Simulation summary

* bare alpha-Al2O3(0001), reaction Al* + 2 Zn(CH3)2(g) → [2 Zn in Al's place, with 1 CH3 adsorbed]* + Al(CH3)3(g) at a top Al atom (originally bonded to 3 O), cell area 1.37 nm²: RPBE//r2SCAN+rVV10 (remark: not checked against measurements) conversion-step reaction energy (negative = exothermic) 2.16 eV
* bare CaO(100), reaction Ca* + ZrCl4(g) → [1 Zr in Ca's place, with 2 Cl adsorbed]* + CaCl2(g) at a top Ca atom (originally bonded to 5 O), 1.37 nm² cell: HSE06-D3(BJ)//r2SCAN+rVV10 (remark: not checked against measurements) conversion-step reaction energy (negative = exothermic) -2.55 eV